Computed values

RPBE run on Σ3 (110) twist grain boundary in bcc Mo, tension ⊥ GB, T = 0 K, fixed lateral cell, 39-site bicrystal, min. width 2.7 Å, GB–GB distance 15 Å, E_cut 450 eV, ε vs. clean bicrystal length, tension > 0 finished: normal stress (at 0% strain) = -0.1 GPa, normal stress (at 3% strain) = 10.4 GPa, normal stress (at 6% strain) = 19.2 GPa, normal stress (at 9% strain) = 25.6 GPa, normal stress (at 12% strain) = 30.3 GPa, normal stress (at 15% strain) = 33.8 GPa
GGA-PBEsol run on A1 (fcc) Ir as an ideal crystal, smallest cell, too small to slip, elongated along the normal to (331) at 0 K without lateral cell relaxation or shear, tensile stress counted positive finished: normal stress (at 18% strain) = 50.1 GPa, normal stress (at 18.75% strain) = 49.9 GPa, normal stress (at 19.5% strain) = 49.8 GPa, normal stress (at 21% strain) = 49.4 GPa, normal stress (at 24% strain) = 48.4 GPa, normal stress (at 27% strain) = 47.5 GPa